compound & space group & theory & E_f [eV/atom] \\
\hline
NaAg23(PO4)8 & I-4 & r2SCANh & -1.30 \\
BeZnSi2As4 & I-4 & r2SCAN+rVV10 & -0.27 \\
BaNiGe & Pnma & r2SCAN & -0.55 \\
Sr3Si2As4 & C2/c & r2SCAN+rVV10 & -1.01 \\
Y3Pt2Ga9 & Immm & r2SCAN & -0.76 \\
AuIn3P2Te2 & P-4m2 & r2SCAN+rVV10 & -0.27 \\
ZnGa2SiAs4 & I-42m & HSE06 & -0.36 \\
Cs10As2S8BrCl3 & Cm & HSEsol & -1.32 \\
La9In3O2 & P-3m1 & r2SCAN & -1.19 \\
NaCuZrSe3 & Cmcm & r2SCAN & -1.25 \\
Ag8Zn15Al8SnO32 & I-4 & r2SCANh & -1.82 \\
Y5In2O & Pnma & r2SCAN & -1.09 \\